crystal  case  method  remark  shortest bond between an Mo atom of the adsorbate and an Mo atom of the surface [Å]  nearest-neighbour Br_ads–Mo_surf distance [Å]  nearest-neighbour O_ads–Mo_surf distance [Å]  length of the longest Mo-Br bond within the adsorbed species [Å]  length of the longest Mo-O bond within the adsorbed species [Å]
MoO2Br2 on the (110) surface of molybdenum precovered with 10.7 CO species per nm²  1.12 nm² cell  rev-vdW-DF2  it may split as it lands  2.71  2.78  2.04  2.64  2.01